First-principles data

Crystal & Space group & System & Method & Remark & Result \\
\hline
Cd2HgZnTe4 & R3m & - & DFT-HSE06 & - & calculated widest DOS gap near the Fermi level EF 1.033 eV; calculated E_LUMO − E_HOMO 1.033 eV \\
Mg3Cd2Zn3Se8 & Pm, No. 6 & P at the Se position (PSe) (site 7 of 8), 1 of 16 replaced & DFT-PBEsol & doubtful: the moment doesn't fit the electron count, so bands are partly filled on this k-mesh & calculated widest DOS gap near the Fermi level EF 1.063 eV; calculated E_LUMO − E_HOMO 0.000 eV \\
TiMn2O6 & P-31m, No. 162 & - & HSEsol & not the ground state & calculated widest DOS gap near the Fermi level EF 2.578 eV; calculated E_LUMO − E_HOMO 2.578 eV; maximum spin magnetic moment on a single atom 2.696 μ_B \\
Mg2Cd4ZnSe7 & R3m, No. 160 & - & r2SCANh & - & calculated widest DOS gap near the Fermi level EF 1.974 eV; calculated E_LUMO − E_HOMO 1.974 eV \\
MgZn5S3Se3 & Cm, No. 8 & P at the S position (PS) (next to 2 Mg and 2 Zn), 11.1% P-doped & r2SCAN50 & doubtful & calculated widest DOS gap near the Fermi level EF 3.176 eV; calculated E_LUMO − E_HOMO 3.176 eV \\
LaCuO3 & P2_1/c, No. 14 & neutral vacant O site (VO) (site 3 of 3), 40 atoms per supercell & DFT-PBEsol & doubtful & calculated widest DOS gap near the Fermi level EF 0.363 eV \\
RbGeF2Cl & P21/m & Br substituting for Cl, 1 in 6 & DD-RSH-CAM & - & calculated widest DOS gap near the Fermi level EF 6.450 eV; calculated E_LUMO − E_HOMO 6.450 eV \\
La2Te3MoO12 & Pnma, No. 62 & Sb at the Te position (SbTe) (6-fold site), 1 of 12 replaced & DFT-HSE06 & - & calculated widest DOS gap near the Fermi level EF 2.034 eV; calculated E_LUMO − E_HOMO 1.692 eV; net spin magnetic moment per cell 1 μ_B \\